First-principles data

## K3PmTb2Te6 (C2/m)
hybrid DFT (HSE06) results
remark: 4f levels left out
calculated E_gap: 1.88 eV

## Rh2InTe (P21/c)
DFT (r2SCAN) results
resistivity × MFP, worst axis: 57.9 ×10⁻¹⁶ Ω m²

## Cd2UWO8 (Cmmm)
DFT (r2SCAN) results
CBM effective mass: 44.00 mₑ

## V (Pmma)
DFT (r2SCAN) results
resistivity × MFP, worst axis: 7.09 ×10⁻¹⁶ Ω m²

## PtSiS (P213)
DFT (r2SCAN) results
average Pt Bader charge: -1.02 e
average Si Bader charge: 1.83 e
average S Bader charge: -0.82 e

## Na3In3VCl8 (R-3m)
hybrid DFT (HSE06) results
calculated E_gap: 2.24 eV

## C22H18CuLu2N2O18 (P-1)
r²SCAN+rVV10 results
m_h* (DOS): 6.6 mₑ
hole effective density of states (Nv) at 300 K: 4.2e+20 per cm³
valence-band separation E_v1 − E_v2 within the VBM spin channel: 0.71 eV
energy spacing ΔE between the α- and β-spin valence-band tops: 0.34 eV

## ScMgCu4Sn2 (P4/mmm)
DFT (r2SCAN) results
E_f: -0.18 eV atom⁻¹

## TaV5Mo4 (P4/mmm)
DFT (r2SCAN) results
average imaginary part of the interband relative permittivity (800–2500 nm): 40

## Sr2Pt4Si3Sb (P-4m2)
DFT (r2SCAN) results
K_0: 120 GPa

## YPd2In (P63/mmc)
DFT (r2SCAN) results
partial DOS of Y 4d states at E_F per eV and Y atom: 0.71
partial DOS of Pd 4d states at E_F per eV and Pd atom: 0.18
partial DOS of In 5s states at E_F per eV and In atom: 0.047
partial DOS of In 5p states at E_F per eV and In atom: 0.85

## YIrZn4 (F-43m)
DFT (r2SCAN) results
calculated E_gap: 0.84 eV